Calculated properties

According to PBEsol, monoclinic GaAl3N4 (No. 6) (biaxially strained by +2.25% in the (001) plane, cell otherwise fixed) has a static relative permittivity of 9.6.